Simulation summary

alpha-PbO2-type GeO₂, native oxygen interstitial, defect formation energy minimized over growth conditions by r2SCAN with HSE06 band edges (remark: further charges may be stable) => E_form (EF at midgap) 5.56 eV
NaPO₃NH₃ (No. 173), fluorine atom occupying an oxygen lattice site, reservoirs: phases into which the host would decompose by r2SCAN with HSE06 band edges => E_form (EF at midgap) 0.99 eV